Compound; Symmetry; Case; Method; Remark; Result
C4H20B4Cl2N2O6; P-1; under 1 GPa pressure; HSE06+D3; -; "lattice constant a 5.053 Å; lattice constant b 8.525 Å; density 1.518 g/cm³; mean distance to the nearest neighbour 1.150 Å; shortest distance from Cl to its first shell of neighbours 2.048 Å; longest distance from Cl to its first shell of neighbours 2.142 Å"
Mg7MnO8; P4/mmm; -; r2SCAN; -; volume 9.5 Å³/atom
PtMoSe4; C2/m; -; r2SCAN+rVV10; -; volume 21.3 Å³/atom
MoAg7; I4/mmm; -; MACE-MPA-0 (machine-learned potential); not the ground state; volume 17.9 Å³/atom